Task: estimate the HSE06 result for Sn₂BiSbSe₅ (Cmc2₁, #36).
Answer: theoretical minimum direct band gap 0.640 eV

Task: estimate the SevenNet-0 (machine-learned potential) result for FeCo₃Ni₂ (Cmmm, #65) (remark: without LO-TO splitting).
Answer: ω_max(Γ) 254 cm⁻¹

Q: What does SOGGA give for AlGaO3 (C2/c) (+0.8% biaxial strain in the (001) plane)?
A: The me* is 0.32 m_0.

Task: estimate the MS-B86bl result for PtNi₄In (P-6m2, #187).
Answer: near-Fermi-level density of states (DOS, window half-width ≈ 0.2 eV) 1.218 states/eV per atom, spin polarization near the Fermi level -39.38 % and maximum spin magnetic moment on a single atom 0.453 Bohr magnetons

Q: What does r²SCAN give for C15 CaNi2 (Fd-3m)?
A: The atomic volume is 15.0 Å^3/atom.

Task: estimate the MGGAC result for NaNbSe₂ (P-6m2, #187).
Answer: me* 0.55 m_0

Task: estimate the LDA result for CsK₂AsO₄ (I-42m, #121).
Answer: theoretical minimum direct band gap 3.270 eV

Task: estimate the r²SCAN result for ordered HfGa₀.₅Al₁.₅ (R-3m, #166).
Answer: GH 102.3 GPa, polycrystalline Young's modulus (Hill) 242.3 GPa, elastic constant C11 262.5 GPa, elastic constant C12 58.48 GPa, elastic constant C13 62.18 GPa and elastic constant C33 259.9 GPa

Q: What does r2SCAN+rVV10 give for Cs₂CoSeSF (Cm, #8) (uniaxial strain ∥ [11-20]: +2%, transverse dimensions constant)?
A: The mh* (harmonic average over directions) is 2.325 m_0, the elastic strain energy is 2.715 meV/atom and the uniaxial stress (+ tensile, − compressive) is 1.864 GPa.

Q: What does PBEsol give for MgCdZn₄Se₆ (P3m1, #156) (remark: without LO-TO splitting)?
A: The ω_max(Γ) is 319 cm⁻¹.

Task: estimate the HSE06 result for V₆PdPt (Pm-3, #200) (remark: doubtful: it includes the strain energy of another functional's geometry).
Answer: heat of formation -0.36 eV per atom

Task: estimate the LDA result for PbCd₂Te₃ (C2/c, #15).
Answer: near-Fermi-level density of states (DOS, window half-width ≈ 0.4 eV) 0.236 states/eV per atom

Q: What does HSE06 give for MnPt₃Ni₄ (P4/mmm, #123) (ε_biax = +1% in the (001) plane, all other strains zero) (remark: not the ground state)?
A: The magnetic moment is 1.11 Bohr magnetons per atom.

Q: What does AM05 give for CdCuZn2Se4 (I-42m) (remark: doubtful: it includes the strain energy of another functional's geometry)?
A: The heat of formation is -0.46 eV per atom.

Task: estimate the r²SCAN result for In₅AlP₃Sb₃ (Amm2, #38) (+2.4% [010] uniaxial strain).
Answer: atomic volume 24.6 Å^3/atom

Task: estimate the LDA result for CrIr₅ (Cmmm, #65) (120° spin spiral).
Answer: theoretical band-gap energy 0.00 eV

Task: estimate the HSE06 result for Rb₂Sb₂TeSe₃ (P1, #1).
Answer: atomic volume 39.8 Å^3/atom

Task: estimate the r²SCAN result for Ga₈B₄AsPSb₁₀ (Cm, #8).
Answer: atomic volume 23.9 Å^3/atom

Task: estimate the MACE-MPA-0 (machine-learned potential) result for Cd₇S₅Se₂ (C2/m, #12).
Answer: atomic volume 21.7 Å^3/atom

Task: estimate the r²SCAN result for Ti3Ga (I4/mmm) (+1% biaxial strain in the (001) plane).
Answer: near-Fermi-level density of states (DOS, window half-width ≈ 0.2 eV) 0.849 states/eV per atom, mean magnitude of the group velocity on the Fermi surface 2.652 10⁵ m/s, elastic strain energy 1.707 meV/atom and average in-plane stress (tensile positive) 2.071 GPa

Q: What does r²SCAN give for Fe3Au5CoNi (Pm) (remark: doubtful: it includes the strain energy of another functional's geometry)?
A: The heat of formation is 0.13 eV per atom.

Task: estimate the PET-OMat-S (machine-learned potential) result for SrAg4Sn (F-43m).
Answer: atomic volume 22.3 Å^3/atom

Task: estimate the PBEsol result for Ba₂BiTaO₆ (Pmm2, #25).
Answer: heat of formation -2.53 eV per atom

Task: estimate the PBEsol result for Sr₂ScTaO₆ (P4/mmm, #123) (with the lattice vectors of Ba₂ScTaO₆).
Answer: theoretical minimum direct band gap 1.526 eV